Q: What does hybrid DFT (HSE06) give for SnGe4S3Te2 in I4mm?
A: The calculated band gap is 0.4 eV.

Task: estimate the r²SCAN+D3(BJ) result for monoclinic C₅H₁₀N₂Te₂ in #15 (remark: doubtful).
Answer: mean electron mass 2.53 electron masses

Q: What does LDA+SOC give for hexagonal Hf-Ir-Au-Al compound Hf₃IrAu₂Al₃ in #189 (at 12 GPa)?
A: The density of states within about 0.2 eV of the Fermi level is 0.505 states/eV per atom.

Task: estimate the PBEsol0 result for trigonal Sn₃TiSSe₇ in #156 (+0.75% biaxial strain in the (0001) plane).
Answer: calculated band gap 1.4 eV

Task: estimate the r²SCAN+D3(BJ) result for CS2 in P42/mnm (at 4 GPa).
Answer: volume 20 Å³ per atom

Task: estimate the optPBE-vdW result for tetragonal Hf-Ti-Pt-In compound HfTiPt₉In in #139 (at 8 GPa).
Answer: volume 16 Å³ per atom

Task: estimate the DFT (r2SCAN) result for monoclinic ordered Sr₀.₅Ca₀.₅O₂ in #12.
Answer: volume 14 Å³ per atom

Q: What does DFT (r2SCAN) give for PtPdGeSi in Pm (-2% uniaxial strain along [001])?
A: The density of states within about 0.2 eV of the Fermi level is 0.235 states/eV per atom, the energy relative to the unstrained cell is 2.933 meV/atom and the uniaxial stress, positive in tension is -3.141 GPa.